First-principles data

| crystal | symmetry | case | theory | remark | ΔE_f [eV] |
|---|---|---|---|---|---|
| Pt2Pd3 | I4/mmm | neutral Pd vacancy (next to 8 Pd and 4 Pt), 25-atom cell, Pd-rich | HSE06 | doubtful: it includes the strain energy of another functional's geometry | 1.15 |
| NiVO4 | C2/c | v_O^0 defect (3-fold site), 36 atoms per supercell, pure elements as reference | PBEsol | - | 1.30 |
| Sr8Pd5Au | I-4 | V_Sr^0 defect (next to 3 Pd), 28 atoms per supercell, pure elements as reference | PBEsol | doubtful: the cell, or its vacuum, may be too small for this result | 1.33 |
| ordered In0.6Al0.4N | R-3m | V_N^0 defect (site 3 of 3), 40 atoms per supercell, pure elements as reference | TM | doubtful: it includes the strain energy of another functional's geometry | 2.80 |